MnTiN2(001) slab (No. 123); RPBE; energy of hydrogen adsorption with the revised Perdew–Burke–Ernzerhof (RPBE) functional: -0.13 eV; OH adsorption energy (RPBE): -0.31 eV; E_ads(H) − E_ads(OH) (RPBE): 0.18 eV
KNa3Pt4As4S8 (P1); r2SCAN+rVV10; V/N: 22 Å³/atom
CoPd5Te4 (No. 5); DFT (PBEsol); modulus of elasticity in shear: 33 GPa; Young's modulus: 89 GPa
AgNiCo4S8(100) slab (No. 216); RPBE; energy of hydrogen adsorption with the revised Perdew–Burke–Ernzerhof (RPBE) functional: -0.10 eV; OH adsorption energy (RPBE): 1.03 eV; E_ads(H) − E_ads(OH) (RPBE): -1.13 eV
Cs3VSe4 (Pnma), (010) surface, slab: large; the study of adsorption in HSE06 (starting from r2SCAN+rVV10's structures); E_ads(H) from HSE06: 0.15 eV
Os2WAl(110) slab (No. 225); r2SCAN+rVV10; γ_surf: 2.5 J m-2
Cs3Nb9Sb7 (No. 38); r2SCAN+rVV10; V/N: 27 Å³/atom
Zn30GeTe24S5 (No. 5); HSEsol (remark: the magnetic order is undecided); largest site-resolved magnetic moment: 0.33 Bohr magnetons; saturation magnetic polarisation J_s: 0.01 T